Computed values

[transition-state theory on HSE06-D3(BJ)//r2SCAN+rVV10 with a ωB97M-V cluster correction] (2×1) Si(100) with H on every dimer atom, one each, etch step H2O2(g) → H2O (near the surface, with no covalent bond to it) + O (on its neighbour Si and the site's own Si), with the surface's Si-Si (the named bond) parted (the first reaction of H2O2 near the Si-Si back bond of (*Si)2Si(OH)2; once the site has reacted with 1 H2O), 1.18 nm² cell (remark: r2SCAN+rVV10 missed its lab check on barriers; another bond may react more easily): log10 of the rate per empty site in s⁻¹ for gas-phase reactant at 1 Torr crossing the barrier at 25 °C = -10.3, log10 of the rate per empty site in s⁻¹ for gas-phase reactant at 1 Torr crossing the barrier at 250 °C = -5.4, log10 of the rate per empty site in s⁻¹ for gas-phase reactant at 1 Torr crossing the barrier at 600 °C = -2.6, log10 of the rate coefficient in s⁻¹ for crossing the activation barrier from the adsorbed state, 25 °C = -7.2, log10 of the rate coefficient in s⁻¹ for crossing the activation barrier from the adsorbed state, 250 °C = 1.2, log10 of the rate coefficient in s⁻¹ for crossing the activation barrier from the adsorbed state, 600 °C = 5.7